HgSbSe (R-3m, #166) was studied in r2SCAN+rVV10, where its shear elastic modulus equals 9 GPa and its Young's modulus of elasticity equals 26 GPa.
Within r2SCAN, Nb2Cu2B (Pm, #6) is found to have a mean atomic volume of 12.9 Å^3/atom.
Within AFQMC on cohesion (with the RPA's size correction), Rb2HgP (R-3m, #166) is found to have an E_coh (AFQMC) of 1.75 eV/atom and a ratio of the correlation contribution to the total cohesive energy of 68 %.
Within r2SCAN, LaCu3O6 (P31m) is found to have a ρ_calc of 5.93 g/cm3, an energy relative to competing phases of 38 meV atom⁻¹ and a cohesive energy per atom of 4.68 eV/atom.